Compound & Symmetry & Case & Theory & Remark & Result \\
\hline
Heusler Ru$_2$ZrSn & - & temperature: 300 & DFT (r2SCAN) & without scattering by electrons & largest principal value of the r2SCAN BTE lattice thermal conductivity tensor at 300 K 26.97 W m⁻¹ K⁻¹; direction-averaged phonon thermal conductivity of the isotopically pure crystal at 300 K from the Boltzmann transport equation with r2SCAN 37.19 W m⁻¹ K⁻¹; r2SCAN phonon thermal conductivity in the a direction at 300 K from Boltzmann transport theory 26.97 W m⁻¹ K⁻¹; lattice contribution to the thermal conductivity along b at 300 K (Boltzmann transport, r2SCAN meta-GGA) 26.97 W m⁻¹ K⁻¹; c-axis lattice thermal conductivity at 300 K from the Boltzmann transport equation with r2SCAN 26.97 W m⁻¹ K⁻¹ \\
CaMg4SnBi2 & Amm2 & - & DFT (r2SCAN) & - & largest principal value of the r2SCAN BTE lattice thermal conductivity tensor at 300 K 2.37 W m⁻¹ K⁻¹ \\
phenakite-type Be$_2$GeO$_4$ & - & temperature: 300 & DFT (r2SCAN) & - & largest principal value of the r2SCAN BTE lattice thermal conductivity tensor at 300 K 42.64 W m⁻¹ K⁻¹; direction-averaged phonon thermal conductivity of the isotopically pure crystal at 300 K from the Boltzmann transport equation with r2SCAN 34.32 W m⁻¹ K⁻¹; r2SCAN BTE 4ph share of heat-carrying phonon scattering at T = 300 K 2.9 %; κ-weighted median phonon MFP (r2SCAN, BTE, 300 K) 237.5 nm; r2SCAN phonon thermal conductivity in the a direction at 300 K from Boltzmann transport theory 27.54 W m⁻¹ K⁻¹; lattice contribution to the thermal conductivity along b at 300 K (Boltzmann transport, r2SCAN meta-GGA) 27.54 W m⁻¹ K⁻¹ \\
VO(PO$_4$) & C2 & temperature: 300 & DFT (r2SCAN) & - & largest principal value of the r2SCAN BTE lattice thermal conductivity tensor at 300 K 7.33 W m⁻¹ K⁻¹; direction-averaged phonon thermal conductivity of the isotopically pure crystal at 300 K from the Boltzmann transport equation with r2SCAN 5.25 W m⁻¹ K⁻¹; r2SCAN BTE 4ph share of heat-carrying phonon scattering at T = 300 K 10.6 %; κ-weighted median phonon MFP (r2SCAN, BTE, 300 K) 41.3 nm; r2SCAN phonon thermal conductivity in the a direction at 300 K from Boltzmann transport theory 6.56 W m⁻¹ K⁻¹; lattice contribution to the thermal conductivity along b at 300 K (Boltzmann transport, r2SCAN meta-GGA) 2.49 W m⁻¹ K⁻¹ \\
Zn$_3$BeSe$_4$ & P$\bar{4}$3m & - & DFT (r2SCAN) & - & largest principal value of the r2SCAN BTE lattice thermal conductivity tensor at 300 K 15.97 W m⁻¹ K⁻¹; lattice thermal conductivity enhancement on isotopic purification at 300 K (r2SCAN) 8.0 % \\
PtSnS & Pca2$_1$ & temperature: 300 & DFT (r2SCAN) & - & largest principal value of the r2SCAN BTE lattice thermal conductivity tensor at 300 K 15.07 W m⁻¹ K⁻¹; direction-averaged phonon thermal conductivity of the isotopically pure crystal at 300 K from the Boltzmann transport equation with r2SCAN 13.86 W m⁻¹ K⁻¹; r2SCAN BTE 4ph share of heat-carrying phonon scattering at T = 300 K 4.9 %; κ-weighted median phonon MFP (r2SCAN, BTE, 300 K) 119.2 nm; r2SCAN phonon thermal conductivity in the a direction at 300 K from Boltzmann transport theory 13.44 W m⁻¹ K⁻¹; lattice contribution to the thermal conductivity along b at 300 K (Boltzmann transport, r2SCAN meta-GGA) 11.50 W m⁻¹ K⁻¹ \\
MgSb$_2$I$_2$ & P$\bar{3}$m1 & temperature: 300 & r2SCAN+rVV10 & - & largest principal value of the r2SCAN BTE lattice thermal conductivity tensor at 300 K 6.01 W m⁻¹ K⁻¹; direction-averaged phonon thermal conductivity of the isotopically pure crystal at 300 K from the Boltzmann transport equation with r2SCAN 4.22 W m⁻¹ K⁻¹; r2SCAN BTE 4ph share of heat-carrying phonon scattering at T = 300 K 17.4 %; κ-weighted median phonon MFP (r2SCAN, BTE, 300 K) 33.7 nm; r2SCAN phonon thermal conductivity in the a direction at 300 K from Boltzmann transport theory 6.01 W m⁻¹ K⁻¹; lattice contribution to the thermal conductivity along b at 300 K (Boltzmann transport, r2SCAN meta-GGA) 6.01 W m⁻¹ K⁻¹ \\
CsVN$_2$ & Fd$\bar{3}$m & temperature: 300 & DFT (r2SCAN) & - & largest principal value of the r2SCAN BTE lattice thermal conductivity tensor at 300 K 8.47 W m⁻¹ K⁻¹; direction-averaged phonon thermal conductivity of the isotopically pure crystal at 300 K from the Boltzmann transport equation with r2SCAN 8.47 W m⁻¹ K⁻¹; r2SCAN BTE 4ph share of heat-carrying phonon scattering at T = 300 K 13.0 %; κ-weighted median phonon MFP (r2SCAN, BTE, 300 K) 5.9 nm; r2SCAN phonon thermal conductivity in the a direction at 300 K from Boltzmann transport theory 8.47 W m⁻¹ K⁻¹; lattice contribution to the thermal conductivity along b at 300 K (Boltzmann transport, r2SCAN meta-GGA) 8.47 W m⁻¹ K⁻¹ \\
Mg$_3$WN$_4$ & Pmn2$_1$ & - & DFT (r2SCAN) & - & largest principal value of the r2SCAN BTE lattice thermal conductivity tensor at 300 K 41.81 W m⁻¹ K⁻¹; lattice thermal conductivity enhancement on isotopic purification at 300 K (r2SCAN) 3.7 % \\
LuScO3 & P63cm & - & DFT (r2SCAN) & - & largest principal value of the r2SCAN BTE lattice thermal conductivity tensor at 300 K 9.50 W m⁻¹ K⁻¹; lattice thermal conductivity enhancement on isotopic purification at 300 K (r2SCAN) 0.5 % \\
CuGaTeS & Cc & - & DFT (r2SCAN) & - & largest principal value of the r2SCAN BTE lattice thermal conductivity tensor at 300 K 8.98 W m⁻¹ K⁻¹ \\
PdSiSe3 & C2/m & - & r2SCAN+rVV10 & - & largest principal value of the r2SCAN BTE lattice thermal conductivity tensor at 300 K 24.37 W m⁻¹ K⁻¹ \\
ordered Sn$_{0.5}$Ge$_{0.5}$Te & R3m & temperature: 300 & DFT (r2SCAN) & - & largest principal value of the r2SCAN BTE lattice thermal conductivity tensor at 300 K 1.78 W m⁻¹ K⁻¹; direction-averaged phonon thermal conductivity of the isotopically pure crystal at 300 K from the Boltzmann transport equation with r2SCAN 1.51 W m⁻¹ K⁻¹; r2SCAN BTE 4ph share of heat-carrying phonon scattering at T = 300 K 16.1 %; κ-weighted median phonon MFP (r2SCAN, BTE, 300 K) 7.0 nm; r2SCAN phonon thermal conductivity in the a direction at 300 K from Boltzmann transport theory 1.78 W m⁻¹ K⁻¹; lattice contribution to the thermal conductivity along b at 300 K (Boltzmann transport, r2SCAN meta-GGA) 1.78 W m⁻¹ K⁻¹ \\
ordered CsGe$_{0.75}$Si$_{0.25}$ & P$\bar{4}$3n & temperature: 300 & DFT (r2SCAN) & - & largest principal value of the r2SCAN BTE lattice thermal conductivity tensor at 300 K 0.34 W m⁻¹ K⁻¹; direction-averaged phonon thermal conductivity of the isotopically pure crystal at 300 K from the Boltzmann transport equation with r2SCAN 0.34 W m⁻¹ K⁻¹; r2SCAN BTE 4ph share of heat-carrying phonon scattering at T = 300 K 7.7 %; κ-weighted median phonon MFP (r2SCAN, BTE, 300 K) 23.2 nm; r2SCAN phonon thermal conductivity in the a direction at 300 K from Boltzmann transport theory 0.34 W m⁻¹ K⁻¹; lattice contribution to the thermal conductivity along b at 300 K (Boltzmann transport, r2SCAN meta-GGA) 0.34 W m⁻¹ K⁻¹ \\
CuBSeS & I2$_1$2$_1$2$_1$ & temperature: 300 & DFT (r2SCAN) & - & largest principal value of the r2SCAN BTE lattice thermal conductivity tensor at 300 K 7.83 W m⁻¹ K⁻¹; direction-averaged phonon thermal conductivity of the isotopically pure crystal at 300 K from the Boltzmann transport equation with r2SCAN 7.11 W m⁻¹ K⁻¹; r2SCAN BTE 4ph share of heat-carrying phonon scattering at T = 300 K 7.2 %; κ-weighted median phonon MFP (r2SCAN, BTE, 300 K) 122.3 nm; r2SCAN phonon thermal conductivity in the a direction at 300 K from Boltzmann transport theory 6.66 W m⁻¹ K⁻¹; lattice contribution to the thermal conductivity along b at 300 K (Boltzmann transport, r2SCAN meta-GGA) 6.32 W m⁻¹ K⁻¹ \\
KYMg$_4$S$_6$ & R$\bar{3}$m & temperature: 300 & DFT (r2SCAN) & - & largest principal value of the r2SCAN BTE lattice thermal conductivity tensor at 300 K 12.06 W m⁻¹ K⁻¹; direction-averaged phonon thermal conductivity of the isotopically pure crystal at 300 K from the Boltzmann transport equation with r2SCAN 9.35 W m⁻¹ K⁻¹; r2SCAN BTE 4ph share of heat-carrying phonon scattering at T = 300 K 10.5 %; κ-weighted median phonon MFP (r2SCAN, BTE, 300 K) 30.1 nm; r2SCAN phonon thermal conductivity in the a direction at 300 K from Boltzmann transport theory 12.06 W m⁻¹ K⁻¹; lattice contribution to the thermal conductivity along b at 300 K (Boltzmann transport, r2SCAN meta-GGA) 12.06 W m⁻¹ K⁻¹ \\
KScS2 & R-3m & temperature: 300, grain: 20 & r2SCAN+rVV10 & - & largest principal value of the r2SCAN BTE lattice thermal conductivity tensor at 300 K 7.86 W m⁻¹ K⁻¹; direction-averaged phonon thermal conductivity of the isotopically pure crystal at 300 K from the Boltzmann transport equation with r2SCAN 6.92 W m⁻¹ K⁻¹; r2SCAN BTE 4ph share of heat-carrying phonon scattering at T = 300 K 8.2 %; κ-weighted median phonon MFP (r2SCAN, BTE, 300 K) 14.5 nm; r2SCAN phonon thermal conductivity in the a direction at 300 K from Boltzmann transport theory 7.86 W m⁻¹ K⁻¹; lattice contribution to the thermal conductivity along b at 300 K (Boltzmann transport, r2SCAN meta-GGA) 7.86 W m⁻¹ K⁻¹ \\
CdGa$_2$GeAs$_4$ & P222$_1$ & - & r2SCAN+rVV10 & - & largest principal value of the r2SCAN BTE lattice thermal conductivity tensor at 300 K 10.01 W m⁻¹ K⁻¹ \\
half-Heusler TiNiPb & - & temperature: 300 & DFT (r2SCAN) & - & largest principal value of the r2SCAN BTE lattice thermal conductivity tensor at 300 K 18.76 W m⁻¹ K⁻¹; direction-averaged phonon thermal conductivity of the isotopically pure crystal at 300 K from the Boltzmann transport equation with r2SCAN 19.76 W m⁻¹ K⁻¹; r2SCAN BTE 4ph share of heat-carrying phonon scattering at T = 300 K 17.0 %; κ-weighted median phonon MFP (r2SCAN, BTE, 300 K) 99.0 nm; r2SCAN phonon thermal conductivity in the a direction at 300 K from Boltzmann transport theory 18.76 W m⁻¹ K⁻¹; lattice contribution to the thermal conductivity along b at 300 K (Boltzmann transport, r2SCAN meta-GGA) 18.76 W m⁻¹ K⁻¹ \\
TlAcO$_3$ & P2$_1$/m & - & DFT (r2SCAN) & - & largest principal value of the r2SCAN BTE lattice thermal conductivity tensor at 300 K 6.77 W m⁻¹ K⁻¹ \\
K$_2$LiVO$_4$ & P2$_1$/c & temperature: 300 & DFT (r2SCAN) & - & largest principal value of the r2SCAN BTE lattice thermal conductivity tensor at 300 K 0.87 W m⁻¹ K⁻¹; direction-averaged phonon thermal conductivity of the isotopically pure crystal at 300 K from the Boltzmann transport equation with r2SCAN 0.79 W m⁻¹ K⁻¹; r2SCAN BTE 4ph share of heat-carrying phonon scattering at T = 300 K 27.0 %; κ-weighted median phonon MFP (r2SCAN, BTE, 300 K) 2.4 nm; r2SCAN phonon thermal conductivity in the a direction at 300 K from Boltzmann transport theory 0.86 W m⁻¹ K⁻¹; lattice contribution to the thermal conductivity along b at 300 K (Boltzmann transport, r2SCAN meta-GGA) 0.87 W m⁻¹ K⁻¹ \\
TmCuZnS3 & R3m & temperature: 300 & r2SCAN+rVV10 & - & largest principal value of the r2SCAN BTE lattice thermal conductivity tensor at 300 K 8.48 W m⁻¹ K⁻¹; direction-averaged phonon thermal conductivity of the isotopically pure crystal at 300 K from the Boltzmann transport equation with r2SCAN 7.65 W m⁻¹ K⁻¹; r2SCAN BTE 4ph share of heat-carrying phonon scattering at T = 300 K 15.4 %; κ-weighted median phonon MFP (r2SCAN, BTE, 300 K) 92.9 nm; r2SCAN phonon thermal conductivity in the a direction at 300 K from Boltzmann transport theory 8.48 W m⁻¹ K⁻¹; lattice contribution to the thermal conductivity along b at 300 K (Boltzmann transport, r2SCAN meta-GGA) 8.48 W m⁻¹ K⁻¹ \\
ordered BiTa$_{1.5}$Nb$_{1.5}$S$_6$ & P$\bar{6}$2m & temperature: 300 & DFT (r2SCAN) & without scattering by electrons & largest principal value of the r2SCAN BTE lattice thermal conductivity tensor at 300 K 10.49 W m⁻¹ K⁻¹; direction-averaged phonon thermal conductivity of the isotopically pure crystal at 300 K from the Boltzmann transport equation with r2SCAN 7.88 W m⁻¹ K⁻¹; r2SCAN phonon thermal conductivity in the a direction at 300 K from Boltzmann transport theory 10.49 W m⁻¹ K⁻¹; lattice contribution to the thermal conductivity along b at 300 K (Boltzmann transport, r2SCAN meta-GGA) 10.49 W m⁻¹ K⁻¹; c-axis lattice thermal conductivity at 300 K from the Boltzmann transport equation with r2SCAN 2.46 W m⁻¹ K⁻¹ \\
Ca$_2$Mg(CO$_3$)$_3$ & P31c & - & DFT (r2SCAN) & - & largest principal value of the r2SCAN BTE lattice thermal conductivity tensor at 300 K 2.20 W m⁻¹ K⁻¹ \\